At the PBEsol level, LaNi2Ga (R-3m) shows a volume of 17.7 Å³/atom.
According to PBEsol, tetragonal LaScAuSi2 (I-4m2) has a volume of 20.1 Å³/atom.